Simulation summary

Within r2SCAN meta-GGA, AcCrGe$_{3}$ (P6$_{3}$/mmc) is found to have a cell volume per atom of 21.1 Å^3/atom.
Within a learned potential, on a structure that the potential relaxed and DFT didn't, LaBe16AlSb4O28 (P1) is found to have a MLIP-relaxed volume (no DFT relaxation) of 8.98 Å^3/atom, a MLFF formation energy E$_{form}$ of the MLFF-optimised structure without DFT re-optimisation of -2.746 eV atom⁻¹ and a MLIP energy above competing phases (MLIP-relaxed structure, no DFT relaxation) of 79 meV/atom.
Within r2SCAN meta-GGA, Be$_{3}$P$_{2}$ (beryllium phosphide) (Ia$\bar{3}$) is found to have a G of 77 GPa and a modulus of elasticity of 182 GPa.
Within r2SCAN meta-GGA, MoPd5Te (P4/mmm) is found to have a G of 42 GPa and a modulus of elasticity of 115 GPa.
Within r2SCAN meta-GGA, a (100)-oriented surface of GeO$_{2}$ (germania) (P2$_{1}$/c) is found to have a surface formation energy of 1.50 J m-2.
Within r²SCAN+rVV10, Sr$_{2}$YAlO$_{5}$ (Pbcm) is found to have a mass per unit volume of 5.13 g/cm³, an energy relative to competing phases of 8 meV/atom and an E$_{coh}$ of 6.34 eV atom⁻¹.
Mg8Fe2O11 (P-3m1) was studied in r2SCAN meta-GGA, where its E(trial's own order) − E(lowest order found, collinear or not) equals 31.1 meV per magnetic atom, its energy gain of noncollinear order at fixed geometry equals 39.3 meV per magnetic atom, its angle between the nearest non-collinear spins equals 120 °, its energy gain of noncollinear order over the lowest collinear state equals 31.1 meV per magnetic atom, its noncoplanar energy gain ΔE vs. the lowest collinear or coplanar spin arrangement equals 0.0 meV per magnetic atom and its E$_{FM}$ − E$_{min}$ (minimum over collinear and non-collinear orders) equals 387 meV per magnetic atom.
Within r2SCAN meta-GGA, BaPdIn$_{4}$ (Cmcm) is found to have a formation energy of -0.56 eV atom⁻¹.
Ni$_{3}$Mo$_{5}$N$_{8}$ (P6$_{3}$/mmc) was studied in r2SCAN meta-GGA, where its bulk modulus K equals 301 GPa.
Within r2SCAN meta-GGA, Ga$_{2}$N (P2$_{1}$) is found to have a magnetic moment per atom of 0.00 μ_B/atom.
Ga$_{8}$O$_{5}$(BO$_{4}$)(BO$_{3}$)$_{3}$ (Cm) was studied in r²SCAN+rVV10, where its formation energy equals -2.27 eV atom⁻¹.
NaScTe2 (R-3m) was studied in r²SCAN+rVV10, where its magnetic moment per atom equals 0.00 μ_B/atom.
MgPtMoO$_{6}$ (P4$_{2}$nm) was studied in r2SCAN meta-GGA, where its magnetic moment per atom equals 0.00 μ_B/atom.
Within r2SCAN meta-GGA, NaLiHgO$_{2}$ (P4/nmm) is found to have a formation energy of -1.28 eV atom⁻¹.
Within r2SCAN meta-GGA, InTaF$_{3}$ (P1) is found to have a magnetic moment per atom of 0.00 μ_B/atom.
YInHfTe5 (P1) was studied in r²SCAN+rVV10, where its magnetic moment per atom equals 0.00 μ_B/atom.
BaLa$_{5}$Ir$_{3}$ (C2/m) was studied in r2SCAN meta-GGA, where its cell volume per atom equals 35.4 Å^3/atom.
Zn$_{2}$WO$_{5}$ (C2/c) was studied in r2SCAN meta-GGA, where its mass per unit volume equals 6.25 g/cm³, its energy relative to competing phases equals 61 meV/atom and its E$_{coh}$ equals 5.09 eV atom⁻¹.
Within r²SCAN+rVV10, Sn2IrO6 (Pmn21) is found to have a mass per unit volume of 8.44 g/cm³, an energy relative to competing phases of 10 meV/atom, an E$_{coh}$ of 5.13 eV atom⁻¹ and a DOS at the Fermi level of 0.16 per eV per atom.
CuCoF$_{8}$ (C2/c) was studied in HSE06 hybrid DFT, where its computed smallest valence-to-conduction band separation at the same k-point equals 1.72 eV.
Within r2SCAN meta-GGA, K$_{2}$Na$_{2}$VMo$_{3}$O$_{12}$ (P4mm) is found to have a G of 112 GPa and a modulus of elasticity of 280 GPa.
MnFe$_{3}$In$_{4}$O$_{12}$ (Pmma) was studied in r²SCAN+U+rVV10, where its bulk modulus K equals 191 GPa.
Within r²SCAN+U, NaBiCu2F8 (I422) is found to have a mass per unit volume of 5.53 g/cm³ and an energy relative to competing phases of -8 meV/atom.
Sc3AlN4 (P63mc) was studied in r2SCAN meta-GGA, where its cell volume per atom equals 11.4 Å^3/atom.
Within r2SCAN meta-GGA, Fe3Ni17Ge4 (P-62m) is found to have a magnetic moment per atom of 0.64 μ_B/atom.
VCoP (Pnma) was studied in r2SCAN meta-GGA, where its max. atomic moment equals 1.23 μ_B, its net magnetization equals 0.00 T, its modulus of the electron spin polarization P(E$_{F}$) equals 0.00 % and its ferromagnetic stabilization energy relative to the lowest competing magnetic order equals -33 meV per magnetic atom.
Within r2SCAN meta-GGA, Mg2MnWN4 (P21/m) is found to have a formation energy of -0.84 eV atom⁻¹.
Within a learned potential, harmonic, on a structure that the potential relaxed and DFT didn't, As$_{2}$Se$_{3}$ (arsenic selenide) (C2/m) is found to have a lowest zone-center optical phonon frequency (MLIP, imaginary shown as negative) of 46 cm-1, a ML-potential frequency of the top Gamma-point phonon excluding the LO shift of 254 cm-1, a lowest phonon frequency at cell-doubling wavevectors from a machine-learning potential (negative if imaginary) of 26 cm-1, a frequency of the most unstable phonon mode with a machine-learned interatomic potential (negative, or 0 if all modes are stable) of 0 cm-1, a highest phonon frequency from a machine-learned interatomic potential of 302 cm-1 and a MLIP-predicted mean phonon wavenumber of 136 cm-1.
Mn(O$_{2}$)(SO$_{4}$)·7H$_{2}$O (P$\bar{1}$) was studied in r²SCAN+U+rVV10, where its cell volume per atom equals 8.6 Å^3/atom.
Within r2SCAN meta-GGA, the (112) surface of Co2Si (I4/mcm) is found to have an electron work function of 4.56 eV.
Within PBEsol+DMFT at 600 K with a fixed double counting, NiTi$_{2}$N$_{3}$ (C2/m) (double counting: fixed, bands: pbesol, kelvin: 600) is found to have a smaller of the magnetic-ion shares of the valence and conduction band edge states in DMFT, taken as 0 when no gap exists or a wide band sets it of 0.00 %.
CuPtSe$_{2}$ (P$\bar{3}$m1) was studied in r²SCAN+rVV10, where its formation energy equals -0.14 eV atom⁻¹.